First-principles data

clean Ru(0001) surface versus an a-SiO$_{2}$ surface with 4.1 OH groups per nm², initial uptake of dicarbonyl(cyclopentadienyl)(ethyl)ruthenium with no inhibitor, precursor supplied at 10 Pa; transition-state theory on r²SCAN+rVV10 (no better than guessing on published processes) (remark: this method missed its lab check on sticking probabilities; first steps on ideal surfaces, not a film's selectivity; one patch of a glass that a learned potential made; the slab has a lower form; this approach missed its lab check on selectivity; uptake on Ru(0001) may be too high; uptake on SiO2 is rough); log10 of the uptake rate on Ru(0001) over that on SiO2 (150 °C) 6.3; log10 of the uptake rate on Ru(0001) over that on SiO2 (250 °C) 6.1; log10 of the uptake rate on Ru(0001) over that on SiO2 (350 °C) 5.9